DFT results

According to r2SCAN ΔSCF on r2SCAN+rVV10 geometries, a Ru atom (in a molecule with no bond to the surface; bonded to 10 C) of intact adsorbed Ru(EtCp)2 on Ru(0001), with a full layer of H in fcc hollows (coverage 0.99 per nm²) (remark: its lab check passed, but had no case like this; less sure for a transition metal in a compound) has an initial-state contribution to the substrate-referenced ruthenium 3d5/2 binding-energy shift of -2.00 eV.